Calculations on MoP2 (space group Cmc21) with r2SCAN meta-GGA yield a center of gravity of the occupied Mo d-projected DOS of -3.15 eV.